1. the aqueous cleavage of the B-F bond of [BF3-F]⁻ by OH⁻, 3 further explicit waters, etchant at 1 mol/L, direct path with no adduct: LC-ωPBE-D3(BJ)/SMD//B3LYP-D4 (remark: this method missed its lab check; continuum solvation is poor at so high a charge) free energy of the pre-reaction complex with respect to the isolated reactants at 25 °C 41.2 kJ mol⁻¹, ΔG‡ relative to separated reactants (B-O forming, B-F breaking, H transfer, 25 °C) 204.8 kJ mol⁻¹, Gibbs energy ΔG of the post-reactive complex relative to the reactants at infinite separation (25 °C) -5.6 kJ mol⁻¹